When LuRu [Pm-3m] is calculated with PBEsol, the bulk modulus B is 141 GPa.

We ran PET-OMAD-S (machine-learned potential) on rhombohedral NaS2Y [R-3m] and found that its bulk modulus B is 47 GPa.

When L12-ordered Au3Cu (at the lattice parameters of LiAu3) is calculated with PET-OMAD-S (machine-learned potential), the bulk modulus B is 149 GPa.

Experiment gives O2Sn (rutile, P42/mnm) at ambient pressure a bulk modulus of 211.73 GPa (298 K, isothermal, Hill average from single-crystal constants, ultrasonic pulse). We ran PBEsol on rutile O2Sn [P4_2/mnm] (at 1.5 GPa) and found that its bulk modulus B is 198 GPa.

When antifluorite Na2Se is calculated with PBEsol, the bulk modulus B is 25 GPa.

Experiment gives Ta (Im-3m) a bulk modulus of 200 GPa (298 K, isothermal). When α-Ta is calculated with PBEsol, the bulk modulus B is 209 GPa.

When cubic CoSiV [F-43m] is calculated with PET-OMAD-S (machine-learned potential), the bulk modulus B is 196 GPa.

When Li8Te3S [Pm-3m] is calculated with PBEsol, the bulk modulus B is 30 GPa.